formula, space group, case, theory, remark, result
Sc4YN5, C2/m, "neutral Y vacancy, 50-atom cell, from the pure elements", revPBE, doubtful: it includes the strain energy of another functional's geometry, formation energy 7.96 eV
CoNiAl3, R3m, -, AM05, -, density of states within about 0.4 eV of the Fermi level 0.856 states/eV per atom; spin polarisation near the Fermi level -34.49 %; largest spin moment on one atom 1.043 μB
Al5Ni3, No. 12, "Cd_{Al} center (next to 7 Al and 5 Ni), substituted fraction x = 1/20", r²SCAN, -, density of states within about 0.4 eV of the Fermi level 0.380 states/eV per atom
Al2SSe, No. 160, "two-dimensional (2D) nanosheet, 2 layers thick", PBE+D3(BJ), -, calculated band gap 1.70 eV
InN5Sc4, No. 139, "(110) slab, 4.5 Å thin film", PBE, -, calculated smallest direct gap 1.008 eV
AlGa2InP4, No. 8, "(010) slab, 7.9 Å thin film", PBE, -, electron affinity 3.80 eV
CoNiPt, No. 10, "(001) slab, 6.4 Å thin film", PET-OMat-S (machine-learned potential), -, surface energy 1.43 J/m2
Hf3O8Zr, No. 121, "neutral Zr_{Hf} center (site 1 of 2), supercell size: 24 atoms", PBE, -, mean outward shift of the defect site's first shell of neighbours 0.002 Å; largest shift of a host atom 0.020 Å
hcp Ag, -, "(0001) slab, 9.6 Å thin film", PBE, -, mean distance to the nearest neighbour 2.922 Å; distance between the film's outermost nuclei 7.154 Å; shortest distance between two atoms 2.916 Å
Al3Co4Ga, No. 229, -, LDA, -, calculated band gap 0.00 eV
AlGa2In2P5, No. 119, "As_{P} center (next to 4 In), substituted fraction x = 1/25", r²SCAN, doubtful: it includes the strain energy of another functional's geometry, substitution energy 0.11 eV
MoSi6W2, No. 71, "(001) slab, 9.7 Å thin film", PBE, -, work function 4.89 eV
Al5As4P, No. 160, "(11-20) slab, 4.0 Å thin film", HSE03, -, calculated band gap 2.52 eV
SiGe, Pmma, "(100) surface, 9.9 Å film, hydrogen-capped", r²SCAN, -, electron affinity 3.36 eV
MgS2Se2Zn3, No. 42, -, PBEsol, -, energy of mixing from Zn2SSe and Mg2SSe in the P-4m2 structure 9.043 meV/atom
CdF2, -, "(111) film, about 10 Å thick", PBE, -, lattice constant a 3.876 Å; mean distance to the nearest neighbour 2.374 Å; height between the outermost atoms 7.934 Å